First-principles data

Rh (space group Fm-3m), pair of substitutional titanium (replacing rhodium) and interstitial hydrogen atoms, 108-site supercell, 4.27 Å apart, sharing 1 host neighbour, H beside 6 Rh | PBEsol on rescaled r²SCAN geometries (remark: not checked against measurements) | binding energy (positive if they attract) 0.019 eV
rutile (TiO2), titanium-site cobalt, net spin 4 μB at charge -1 and 3 μB at charge -2 | HISS (remark: the spin is unsure; depends on the cell's size; this method missed its lab check) | transition level above valence band (-1/-2) 1.59 eV | transition level below conduction band (-1/-2) 2.57 eV
bare SnO2 rutile (110) surface, C atom (in C5HF6O2; bonded to O and 2 C; one of 2 alike) of reacted hexafluoroacetylacetone (enol) (split into C5HF6O2 (on Sn) and H (on O)), coverage 0.78 per nm² | r²SCAN+rVV10 (remark: other products may be lower) | bond length C-O 1.27 Å | shortest bond length C-C 1.38 Å | longest bond length C-C 1.54 Å | height above the adsorbate-free surface's top heavy atom 1.5 Å
encounter complex for gas-phase conversion of W(CH3)F5 and Al(CH3)3 into W(CH3)2F4 and Al(CH3)2F by ligand exchange, singlet | ωB97X-D3(BJ) | entropy at 298 K and 1 bar relative to the separated reactants -151.2 J/(mol K) | total Hirshfeld charge on the first reactant's atoms 0.25 e